First-principles data

PBE0 gives tetragonal lithium manganese niobium oxide (LiMnNbO₄) in P4₃22, #95 a magnetic moment of 0.71 μB/atom.

hybrid DFT (HSE06) gives La2TiBiO6 in R3 (at 2 GPa) a magnetic moment of 0.10 μB/atom.

DFT-PBEsol predicts that CaNiSi2O6 in C2/c has a magnetic moment of 0.20 μB/atom.

DFT-PBEsol gives orthorhombic Fe₂CoPd intermetallic in Pmmm, #47 a magnetic moment of 1.86 μB/atom.

DFT-PBEsol gives rhombohedral Mn₂PF in R-3m, #166 a magnetic moment of 0.00 μB/atom.

DFT (r2SCAN) predicts that orthorhombic CaNiBO₄ in Ccc2, #37 has a magnetic moment of 0.00 μB/atom.

DFT-PBEsol gives Cs2MnTe2 in Ibam (-4.5% uniaxial strain along [010]) a magnetic moment of 1.00 μB/atom.

DFT (r2SCAN) gives orthorhombic NiGaBO₄ in Pnma, #62 a magnetic moment of 0.00 μB/atom.